Compound & Case & Theory & Shortest Ni–O(ligand) bond length [Å] & Longest bond length from Ni to the ligand's O [Å] & d$_{min}$(Ni–OH2) [Å] & Longest Ni–OH2 bond length [Å] \\
\hline
[Ni(HO$_2$)$_3$(H$_2$O)$_3$]⁻(aq) & octahedral, triplet, ligand bound by 3 O, protonated at O ×3; ligand, in any protonation state: peroxide & B3LYP-D4/C-PCM with no outer waters & 2.039 & 2.048 & 2.139 & 2.187 \\